DFT results

At the r²SCAN level, interstitial H in amorphous In-Zn oxide (In:Zn = 1:1) (charge +1, as a hydroxyl whose O is bonded to Zn at 2.00 Å, Zn at 2.04 Å, In at 2.35 Å, with the next O 1.99 Å from H) (remark: a learned potential made the glass; this method's wavenumbers just missed their lab check) shows an O-H stretching frequency in the harmonic approximation of 3536 cm^-1, a r(O–H) of 0.975 angstrom and a Bader charge of H of 0.58 e. At the r²SCAN+rVV10 level, wurtzite ZnO with Ca on 8.33% of the cation sites ((0001) film at -3% biaxial strain, one quasi-random Zn44Ca4O48 cell) (remark: this method missed its lab check) shows an ε<sub>∞</sub> perpendicular to c of 4.18 and a high-frequency dielectric constant parallel to the c axis of 4.37. At the r²SCAN level, N<sub>O</sub>–V<sub>In</sub> in bixbyite In<sub>2</sub>O<sub>3</sub> (charge state +2, at the In site coordinated by 6 O at 2.13–2.23 Å) (remark: such values missed their lab check) shows an O 1s binding energy shift relative to defect-free bulk in the initial-state approximation (single atom 3.4 Å from the defect centre) of 1.20 eV, an O 1s binding energy shift relative to defect-free bulk in the initial-state approximation (single atom 3.6 Å from the defect centre) of 0.95 eV, an O 1s binding energy shift relative to defect-free bulk in the initial-state approximation (single atom 3.9 Å from the defect centre) of 0.84 eV and an O 1s binding energy shift relative to defect-free bulk in the initial-state approximation (single atom 4.6 Å from the defect centre) of 0.69 eV. At the ωB97X-D3(BJ) level, the gas-phase reaction Hf(CH3O)(MeCp)2(CH3) + SiH3OH → Hf(OSiH3)(CH3O)(MeCp)2 + CH4 (second reactant: a molecular model of a lone silanol, in its smallest model; surface modeled: silica) shows a Hf-O bond length in the first product (bond formed by the reaction) of 2.01 angstrom, a Mayer bond order of the first product's new hafnium–oxygen bond of 0.85, a Hirshfeld atomic charge of hafnium in product 1 of 0.62 e, an interatomic distance R(H-C) of the newly created bond in the second product of 1.10 angstrom and a H–C Mayer bond order in the second product (new bond) of 1.00. At the ωB97X-D3(BJ) level, gaseous GaMe2(SiMe3)⁺ (doublet, cation of: dimethyl(trimethylsilyl)gallium) shows a distance between the central Ga atom and a coordinating C atom of 1.938 angstrom, a R_Ga–Si of 2.655 angstrom, a C–Ga–C angle of 148 ° and an angle between the Ga–C and Ga–Si bonds of 106 °. At the r²SCAN+rVV10 level, an F atom (bonded to Si; one of 2 alike) of intact adsorbed SiF2 on β-Si3N4(0001) with 6.0 NH2 and 6.0 NH per nm² (coverage 0.67 per nm²) (remark: at best metastable, as a reacted form is lower) shows an interatomic distance between bonded F and Si atoms of 1.64 angstrom and a height relative to the topmost heavy atom of the surface before adsorption of 2.5 angstrom. According to r²SCAN, an added O atom (bonded to 6 Ti at 2.12 to 2.25 Å; 1.1 Å into the electrode from the electrode's outer plane that the polarization points towards) at O on N's site (1.1 Å into the electrode from the electrode's outer plane that the polarization points towards) in a stack of TiN(111)/orthorhombic Hf<sub>0.5</sub>Zr<sub>0.5</sub>O<sub>2</sub>/TiN(111) stack with 5.6 additional O atoms per nm² (remark: one small model of the interface; the oxide has a head-to-head domain wall) has a ground-state atoms-in-molecules (AIM) charge on O of -1.47 e. According to HSE06 on r²SCAN geometries, an In atom (bonded to 4 O and 1 H; to 6 O without the defect; 2.00 Å from the defect) at an O vacancy holding two H (charge 0; as two H on metals; the missing O was bonded to 1 In and 2 Ga; nearest metals Ga at 1.9 Å, In at 2.4 Å, In at 3.1 Å, Ga at 3.3 Å and Ga at 3.4 Å) in amorphous In-Ga oxide (In:Ga = 1:2) (remark: such values missed their lab check, which had only other elements; a learned potential made the glass; includes a lasting rearrangement of the glass) has a ¹¹⁵In quadrupole coupling C_Q (eQV_zz/h) of -333 MHz. According to r²SCAN+rVV10, one Sr atom on free-standing pristine monolayer h-BN (at the transition state for passing through) has an energy cost of deforming the sheet of 14.11 eV. At the RPBE-D3//r²SCAN+rVV10 level, benzotriazole adsorbed on Si(100)-(2×1), with one H on each dimer atom (adsorbed without dissociation, 0.85/nm²) (remark: not checked against measurements) shows an electronic adsorption energy ΔE<sub>ads</sub>, exothermic negative of -0.40 eV. At the r²SCAN level, the single Shockley stacking fault (3,1) on (0001) in SiC (No. 186) (4H polytype, Zhdanov notation read towards the Si face, 2% biaxial compressive strain in the plane) shows an excess volume per unit fault area, ΔV/A of 0.001 angstrom and a potential energy offset for electrons across the fault, cation-face side minus anion-face side of 0.002 eV. According to optB88-vdW//rev-vdW-DF2, an adlayer of CH3C on Co(0001) (0.85 nm² cell) (remark: not checked against measurements) has a ΔE<sub>f</sub> per adsorbate at 1.2 nm^-2 vs. CH<sub>4</sub>(g) and H<sub>2</sub>(g), mean of 1.34 eV, a ΔE<sub>f</sub> per adsorbate at 3.5 nm^-2 vs. CH<sub>4</sub>(g) and H<sub>2</sub>(g), mean of 1.32 eV, a ΔE<sub>f</sub> per adsorbate at 4.7 nm^-2 vs. CH<sub>4</sub>(g) and H<sub>2</sub>(g), mean of 1.32 eV, a ΔE<sub>f</sub> per adsorbate at 5.9 nm^-2 vs. CH<sub>4</sub>(g) and H<sub>2</sub>(g), mean of 1.33 eV, a ΔE<sub>f</sub> per adsorbate at 7.1 nm^-2 vs. CH<sub>4</sub>(g) and H<sub>2</sub>(g), mean of 1.33 eV and a ΔE<sub>f</sub> per adsorbate at 8.2 nm^-2 vs. CH<sub>4</sub>(g) and H<sub>2</sub>(g), mean of 1.39 eV. According to r²SCAN+rVV10//rev-vdW-DF2, the surface step CH<sub>3</sub>N(CH<sub>2</sub>)CH<sub>2</sub>CN(CH<sub>3</sub>)CH<sub>3</sub>* + O* → CH<sub>3</sub>N(CH)CH<sub>2</sub>CN(CH<sub>3</sub>)CH<sub>3</sub>* + OH* on the (111) face of nickel (remark: the same calculation in rev-vdW-DF2 missed its lab check) has an activation energy relative to the separately adsorbed reactants of 1.28 eV. At the HISS level, a regular Si-Si bond with added O near the interface of nitrided SiO2 on Si(001) (depth in Si = 1.2 Å, relative to interface 1) (remark: one site in one model; not checked against measurements) shows a reaction energy ΔE for passivation with a reservoir of O<sub>2</sub> molecules (Fermi level in the middle of the silicon band gap, negative when exothermic) of -4.69 eV and a passivation reaction energy (negative if exothermic) from H2O, releasing H2 (Fermi level at mid-gap of Si) of -1.93 eV. According to HSE, polar orthorhombic (Pca21) ZrO2 with Gd on 6.25% of the cation sites, Ti on 3.12% of the cation sites and compensating vacancies on 1.56% of the O sites (stress-free, one quasi-random Zr29Gd2TiO63 cell, single domain, axis 1 the long one and 3 along the polarization as counted from fluorite) (remark: not checked against measurements; uncertain, as one strain is very soft) has a d33 piezoelectric coefficient of -3.0 pm/V, a d31 piezoelectric coefficient of -10.5 pm/V, a d32 piezoelectric coefficient of -4.0 pm/V, a d15 piezoelectric coefficient of -6.4 pm/V and a d24 piezoelectric coefficient of 8.2 pm/V. According to r²SCAN+rVV10, PhSH adsorbed on amorphous Al2O3 with 7.2 OH per nm² (adsorbed without dissociation, 0.90/nm²) (remark: one small patch, and a learned potential made the glass; the surface is metastable, as it has a lower form) has a shortest S(adsorbate)-Al(surface) bond length of 2.67 angstrom and a largest change in d(S–C) from the free to the adsorbed molecule of 0.014 angstrom. According to ωB97M-V//ωB97X-D3(BJ), the gas-phase dissociation IrHCl2 → IrCl2 + H (remark: not checked against measurements) has a dissociation energy at 0 K of 2.61 eV. According to rev-vdW-DF2, the band of the bend of SiH bonded to two Cl and Si (the lower in wavenumber of 2 such; one mode per cell) at the reacting site after the step SiH2Cl2(g) → SiHCl2* + H* (at the two atoms of one dimer (bare Si and bare Si)) on clean Si0.5Ge0.5(001)-2×1 (2.5 nm² supercell) (remark: the product may have lower forms) has a harmonic vibrational wavenumber ν̃ of 711 cm^-1. According to rev-vdW-DF2, gaseous Ga2(C7H10F6NO2)2(Me)4 (C7H10F6NO2 has SMILES COCCNCC([O-])(C(F)(F)F)C(F)(F)F) (from the crystal with space group P21/c, 2 formula units per primitive cell, hypothetical packing copied from the In analogue) (remark: the molecule's bonds changed as the crystal relaxed, so its structure may be wrong) has a μ of 3.36 D, an average Ga–O bond length of 2.222 angstrom, an average Ga–C bond length of 1.972 angstrom and an average Ga–N bond length of 2.258 angstrom. At the transition-state theory on r²SCAN+rVV10 (no better than guessing on published processes) level, the initial uptake of MoCl5 after the inhibitor 1-hexyne (100 Pa; a layer with a one-molecule gap in each cell wherever it stays) on bare Mo(110) versus amorphous Si3N4 with 4.3 NH2 and 4.3 NH per nm² (precursor at 10 Pa) (remark: this method missed its lab check on sticking probabilities; first steps on ideal surfaces, not a film's selectivity; one patch of a glass that a learned potential made; the slab has a lower form; this approach missed its lab check on selectivity; uptake on Mo(110) is rough; uptake on Si3N4 may be too high) shows a log10[uptake rate on Mo(110) / uptake rate on Si<sub>3</sub>N<sub>4</sub>] at 250 °C of 0.0. At the HISS level, interstitial hydrogen near the interface between amorphous Al<sub>2</sub>O<sub>3</sub> and the underlying amorphous InGa<sub>3</sub>Zn<sub>2</sub>O<sub>8</sub> (0.6 Å from interface 1 in a-InGa<sub>3</sub>Zn<sub>2</sub>O<sub>8</sub>, bonded to 1 O for q = +1 and to 1 Zn for q = -1) (remark: one site in one model; shallow levels aren't counted; its depth differs with its charge) shows a lowest-formation-energy charge state across the whole amorphous InGa<sub>3</sub>Zn<sub>2</sub>O<sub>8</sub> band gap of 1 e. According to r²SCAN+rVV10, the reaction Si-O + H2S → Si-SH + H-O of one molecule with one Si-O bond in SiO<sub>2</sub> glass (prior to exposure to the molecule, single site chosen for low TS energy: bond length 1.64 Å, attacked Si bound to 4 O, leaving O bound to 2 Si at 128° to the bond) (remark: a learned potential made the glass) has a net atomic charge on the attacked Si (Bader) of 3.26 e and a Bader charge of the leaving oxygen of -1.62 e. At the harmonic transition-state theory on RPBE//rev-vdW-DF2 level, Al(CH<sub>3</sub>)Br<sub>2</sub>(ads) → AlBr<sub>2</sub>(ads) + CH<sub>3</sub>(ads) on Al<sub>3</sub>Ti(110) with Al termination shows a log₁₀ of the forward rate constant k<sub>f</sub> (s⁻¹) at 200 °C of 8.2, a log₁₀ of the forward rate constant k<sub>f</sub> (s⁻¹) at 300 °C of 8.9, a log₁₀ of the forward rate constant k<sub>f</sub> (s⁻¹) at 400 °C of 9.3, a base-10 logarithm of the per-site reverse rate constant in s⁻¹ at 300 °C and unit coverages of 10.2 and a log10 of the reactive sticking probability at 300 °C of -0.3. According to r²SCAN-D4//PBE0-D3(BJ), gaseous Al(C2H5)3 (10 Pa in 100 Pa of N2) (remark: not checked against measurements) has a base-10 logarithm of the equilibrium fraction of formula units that are monomeric at 100 °C of 0.0, a base-10 logarithm of the equilibrium fraction of formula units that are monomeric at 200 °C of 0.0, a base-10 logarithm of the equilibrium fraction of formula units that are monomeric at 300 °C of 0.0 and a base-10 logarithm of the equilibrium fraction of formula units that are monomeric at 400 °C of 0.0. According to B3LYP-D4/C-PCM, the aqueous cleavage of the Si-H bond of Si-H on the dimer of a nine-atom cage cut from Si(100) and capped with H (a cluster model of silicon) by water (3 further explicit waters, in pure water, associative path) (remark: this method missed its lab check) has a free energy rise between the two structures that determine the ωB97M-V barrier (25 °C) of 150.4 kJ mol⁻¹. At the LAK on r²SCAN geometries level, an O atom (bonded to 1 In and 3 Zn; 3.15 Å from the defect) at interstitial H (charge -1; as H on metal; nearest metals Zn at 1.7 Å, Zn at 1.7 Å, Ga at 2.8 Å, Zn at 3.4 Å and Ga at 3.5 Å) in amorphous InGaZnO4 (remark: such values missed their lab check; a learned potential made the glass; usually not the lowest form at this charge; includes a lasting rearrangement of the glass) shows a C_Q(¹⁷O) of -2.55 MHz. According to r²SCAN with HSE06 band edges, the point defect C<sub>Zr</sub> in HfZrO<sub>4</sub> (No. 65) (remark: the host's gap may be too narrow; the carriers probably lie mostly on the host's atoms) has a (0/-2) transition level above the valence band of 4.31 eV and a (0/-2) transition level below the conduction band of 0.99 eV. At the HISS level, V_O near the interfaces of a HfO<sub>2</sub>/SiO<sub>2</sub> bilayer on Si(001) (2.1 Å into the amorphous SiO2 from interface 3, the second interface of SiO2 with HfO2, total charge 0, reaction: Si-Si + H2 → Si-H + H-Si) (remark: one path at one site in one model; may include a change elsewhere in the stack; not checked against measurements) shows an energy of the initial state with respect to the neutral site plus free H<sub>2</sub> of -0.53 eV, a transition-state energy, E<sub>TS</sub>, with the bare neutral site and H<sub>2</sub> in the gas phase as the energy zero of 1.53 eV and a final-state energy relative to the isolated neutral site and gas-phase H<sub>2</sub> of -2.30 eV. At the ωB97M-V/SMD//B3LYP-D4 with 12 explicit outer waters plus a DLPNO-CCSD(T) correction found without them level, the aqueous half-reaction [Sn(HPO4)(OH)4(H2O)]²⁻ + 2 H⁺ + 2 e⁻ ⇌ [Sn(HPO4)(OH)2]²⁻ + 3 H2O (ligand, in any protonation state: phosphate) (remark: the method's mean absolute error on like measurements is 0.09 V) shows a standard electrode potential vs SHE of 0.06 V. According to DD-PBE0, one N atom replacing one O atom in amorphous In-Ga oxide (In:Ga atomic ratio 1:1) (O site, original bond lengths 1.83 Å (Ga), 2.11 Å (In), 2.16 Å (In)) (remark: a learned potential made the glass; not checked against measurements, and a related check on crystals missed; a single hole may be bound too weakly; one site in one model) has a (+1/0) donor level below the conduction band of 1.26 eV, a (0/-1) acceptor level below the conduction band of 1.11 eV, a (+1/0) donor level above the valence band of 2.24 eV and a (0/-1) acceptor level above the valence band of 2.40 eV. According to r²SCAN+rVV10//rev-vdW-DF2, PH2 adsorbed on Ru/Si-terminated CsCl-type RuSi(110) (remark: the same calculation in rev-vdW-DF2 missed its lab check) has a formation energy relative to PH<sub>3</sub>(g) and H<sub>2</sub>(g) of -1.50 eV. At the rev-vdW-DF2 level, freestanding monolayer 2H-MoTe<sub>2</sub> with O<sub>2</sub> at the Te site (remark: such values missed their lab check) shows a (+1/0) donor level above the valence band of -0.22 eV, a (+1/0) donor level below the conduction band of 1.32 eV, an ε(+1/0) vs. vacuum of -5.30 eV, a (0/-1) acceptor level above the valence band of 1.26 eV, a (0/-1) acceptor level below the conduction band of -0.15 eV and an ε(0/-1) vs. vacuum of -3.82 eV.